Computed values

ωB97M-V//ωB97X-D3(BJ) gives the gas-phase dissociative ionization e⁻ + GaMe2(NH2) → GaMe(NH2) + CH3⁺ + 2 e⁻ (remark: not checked against measurements) a thermodynamic energy threshold E_thr at 0 K of 13.03 eV. r²SCAN+rVV10 gives H2S/(2×2)-O/Pt(111) with a quarter monolayer of fcc-site O (molecular adsorbate, areal density 0.94 nm⁻²) (remark: not checked against measurements) a ΔE_ads (negative means binding) of -1.25 eV. HSE06 on r²SCAN geometries predicts that an O atom (bonded to 2 In and 1 Ga; to 3 In and 1 Ga without the defect; 3.29 Å from the defect) at an O vacancy holding two H (charge +2; as one H on metal and a hydroxyl; the missing O was bonded to 2 In and 1 Ga; nearest metals Ga at 1.7 Å, In at 2.0 Å, In at 2.4 Å, Ga at 3.3 Å and Zn at 3.8 Å) in low-density a-InGaZnO4 (ρ = 4.75 g/cm³) (remark: such values missed their lab check; a learned potential made the glass) has a NQCC C_Q for ¹⁷O of -4.12 MHz. rev-vdW-DF2 predicts that the reaction TiCpCl3* + SiCl3* → TiCpCl2* + SiCl4* on Si-terminated C54-TiSi2(111) (remark: this method missed its lab check; DFT didn't follow the whole path; further bonds break past the saddle) has an E_a relative to separately adsorbed reactants of 0.56 eV. PBE0-D3(BJ)/SMD//B3LYP-D4 gives Si nitride Si-N scission by HF (Si(NHSiH3)F2-NHSiH3 cluster, aqueous phase) (microsolvated by 3 extra waters, 1 mol/L etchant, associative route) (remark: this method missed its lab check; in ωB97M-V/SMD it lies below a neighboring minimum, so is no barrier from that side) a Gibbs free energy of the second transition state (H transfer) relative to the separated reactants at 25 °C of 10.7 kJ/mol. DFT-PBEsol predicts that the band of the bend of OH bonded to Si (the 2nd highest in wavenumber of 3 such; one mode per cell) at the reacting site before the step O-H* + SiH3(NiPr2) → O-SiH3* + HNiPr2 on amorphous SiO2 surface model (OH coverage = 4.1 nm⁻²) (1.5 nm² surface cell) (remark: such values missed their lab check in r2SCAN+rVV10; one small patch, and a learned potential made the glass) has a wave number (harmonic) of 908 cm^-1. rev-vdW-DF2 predicts that Si_Pd in the outermost atomic layer of Pd(111) has a vertical offset of Si above the highest atoms of the clean substrate of -0.34 angstrom, a displacement Δr of Si from its nominal lattice site of 0.34 angstrom, a Si–Pd nearest-neighbour distance of 2.48 angstrom, a net Bader charge of Si of 0.70 e and a maximum relaxation distance of any host atom of 0.07 angstrom. ωB97M-V/SMD//B3LYP-D4 gives the aqueous cleavage of the In-O bond of In(OH)2(H2O)-OIn(OH)2(H2O) (a cluster model of In2O3) by oxalic acid (with 3 extra explicit water molecules and 1 M etchant, route where the new group first attaches to the metal) (remark: this method missed its lab check; rough, as its top isn't a saddle; the metal has fewer neighbors than in many solids, so may react far more easily than its film; the metal may hold too few waters; ωB97M-V's barriers on metals are below measured ones; forms with a further bridge, which can be much lower, were left out) a gas-phase electronic term ΔE‡_gas of the Gibbs energy of activation at 25 °C of 35.6 kJ/mol, an implicit-solvent correction to the activation free energy at 25 °C of 17.0 kJ/mol, a zero-point correction to the Gibbs free energy barrier at 25 °C of 0.4 kJ/mol, a thermal enthalpy contribution to the Gibbs free energy of activation at 25 °C of -2.2 kJ/mol and a contribution of the entropy of activation to ΔG‡ at 25 °C (−TΔS‡) of 3.9 kJ/mol.